harmonic transition-state theory on RPBE//rev-vdW-DF2 gives the reaction Ru(dmbd)* + O* → Ru* + CH3C(CH2)C(CH2)(CH3)O* on Ru(10-11) (dmbd: 2,3-dimethylbutadiene) (remark: the saddle is only one stage's, and another may be higher; DFT didn't follow the whole path) a log10 of the site-normalized forward rate constant in s⁻¹ at unit coverages, 200 °C of -18.2, a log10 of the site-normalized forward rate constant in s⁻¹ at unit coverages, 300 °C of -13.0, a log10 of the site-normalized forward rate constant in s⁻¹ at unit coverages, 400 °C of -9.3 and a log10 of the backward rate constant in site⁻¹ s⁻¹ at 300 °C and unit coverages of -2.4.